Computed values

* Ca$_2$RbCsCl$_6$ in P4/mmm, tetragonal: PET-OMat-S (machine-learned potential) K$_0$ 24 GPa
* Zn$_2$HgBeS$_4$ in P3m1, trigonal: PBE K$_0$ 66 GPa
* NiSe in F-43m, cubic, in the unit cell of CuSe: PBEsol K$_0$ 64 GPa
* NiRuGeSi in P4mm, tetragonal: MACE-MPA-0 (machine-learned potential) K$_0$ 184 GPa
* Cd4SeTe3 in P-4m2: MACE-MPA-0 (machine-learned potential) K$_0$ 34 GPa
* Ga2AlAs2Sb in P3m1: PBEsol K$_0$ 63 GPa
* SnGaFe$_6$ in P4/mmm, tetragonal: SevenNet-0 (machine-learned potential) K$_0$ 154 GPa
* Ga$_4$PN$_3$ in P-43m, cubic, in the unit cell of Ga$_4$AsN$_3$: PET-OMAD-S (machine-learned potential) K$_0$ 119 GPa
* YLuO$_3$ in P3m1, trigonal: MACE-MPA-0 (machine-learned potential) K$_0$ 155 GPa
* SbGaAs$_2$ in R3m, rhombohedral: SevenNet-0+D3(BJ) (machine-learned potential) (remark: doubtful: the cell is unstable against strain in DFT) K$_0$ 49 GPa
* Sc2InAlN4 in P2/m: PBEsol K$_0$ 212 GPa
* GeSSe in P3m1: PBE+D3(BJ) K$_0$ 39 GPa